Simulation summary

crystal & space group & functional & density of electronic states g(E) within roughly 0.4 eV on either side of the Fermi level [states/eV per atom] \\
\hline
Ti5N & C2/c, no. 15 & AM05 & 0.967 \\